At the rev-vdW-DF2 level, bcc elemental magnesium (remark: doubtful) shows a Fermi-surface average of v_F of 12.80 10⁵ m/s.
At the DFT (PBE) level, hexagonal Ti (titanium) (P6/mmm) shows a Fermi-surface average of v_F of 2.221 10⁵ m/s.